At the HSE06 level, the (110) orthorhombic LaInOSe2 surface (Aem2) (thickness t = 7.9 Å) shows a theoretical minimum direct band gap of 2.340 eV.
At the HSE06 level, the (100) tetragonal ordered Cd0.6Zn0.4Se0.2Te0.8 surface (I-4m2) (thickness t = 4.4 Å) shows a theoretical minimum direct band gap of 2.437 eV.
At the HSE06 level, the (110) tetragonal tin selenide surface (I4/mmm) (thickness t = 9.1 Å) shows a theoretical minimum direct band gap of 1.076 eV. In the lab, bulk SnSe (orthorhombic, Pnma) shows a smallest direct gap of 1.2 eV (300 K).
According to HISS, the (100) monoclinic Mg2Sn2GeO8 surface (C2/m) (thickness t = 5.0 Å) has a theoretical minimum direct band gap of 5.662 eV.
At the HSE06+D3 level, a nanosheet of monoclinic ordered Hf0.5Zr0.25Ti0.25Se2 (P2/m) (1 monolayer) shows a theoretical minimum direct band gap of 0.874 eV.
According to HISS, the (11-20) rhombohedral KScSe2 surface (R-3m) (thickness t = 5.9 Å) has a theoretical minimum direct band gap of 2.619 eV.
At the HISS+SOC level, the (010) surface of Pb2CdSeTe2 (Imm2) (12.4 Å film) shows a theoretical minimum direct band gap of 0.637 eV.
According to HSE12s, the (001) surface of Li4SeO5 (C2/c) (3.9 Å film) has a theoretical minimum direct band gap of 5.315 eV.